[r2SCAN+rVV10] Ca3BiTe in Cmce: bulk modulus divided by modulus of rigidity = 1.48, v_l = 3.84 km s⁻¹, transverse sound velocity = 2.29 km s⁻¹, average acoustic velocity = 2.54 km s⁻¹, Debye temperature (Θ_D) = 237 K, minimum phonon thermal conductivity = 0.46 W m-1 K-1